DFT results

PBEsol gives rhombohedral Cu1 Na1 Nb2 O6 [R3] (remark: doubtful) an electron band mass of 1.34 mₑ.
LDA predicts that tetragonal yttrium orthoaluminate (YAlO3) [I4/mcm] has an electron band mass of 0.60 mₑ.